the gas-phase dissociative electron attachment e⁻ + HC3N → CHCC⁻ + N, parent molecule: cyanoacetylene
functional: B2GP-PLYP-D3(BJ)//ωB97X-D3(BJ)
remark: not checked against measurements; a ground state's spin is unsure
thermodynamic threshold energy at 0 K: 6.63 eV

bixbyite diindium trioxide in Ia-3, iron replacing indium, In site with S6 symmetry, neutral charge state, 5 unpaired electrons, defect concentration 1×10²⁰ cm⁻³
functional: HSE06 (partly with r2SCAN force constants) + T-matrix and Boltzmann transport
remark: the same calculation in r2SCAN missed its lab check; leaves out scattering by the defect's spin or reorientation
lattice thermal conductivity κ_L at room temperature in the mass-only approximation for defect scattering: 12.5 W/m-K
lattice thermal conductivity at room temperature with defect scattering from force-constant changes only: 12.6 W/m-K

gaseous WCl5(NH2), name: amidopentachlorotungsten
functional: r2SCAN-D4//ωB97X-D3(BJ)
remark: not checked against measurements
ionisation energy (vertical): 9.78 eV
adiabatic ionization potential: 9.20 eV
VEA: 3.21 eV
electron affinity (adiabatic): 3.50 eV
VDE of the anion: 3.60 eV

uncovered (111) face of iridium, surface Ir atom (bonded to H and 9 Ir, and to 2 B of the adsorbate; 0.2 Å above the adsorbate-free surface's top heavy atom) beside reacted B2H6 (split into B2H3 (on Ir) and 3 × H (on Ir)), surface concentration Γ = 0.98 nm⁻²
functional: PBEsol ΔSCF on r2SCAN+rVV10 geometries
remark: its lab check passed, but had no case like this; other products may be lower
iridium 4f7/2 electron binding energy below the Fermi level after calibration against a single experimental peak: 60.76 eV
Ir 4f7/2 core-level shift with respect to the substrate line: -0.05 eV